Calculated properties

Crystal  Space group  Case  Theory  IP [eV]
SnSSe  P21/m  sheet, 2 layers  r²SCAN+D3(BJ)  6.35
PtS2  P-3m1, trigonal  sheet, 5L  r2SCAN  5.43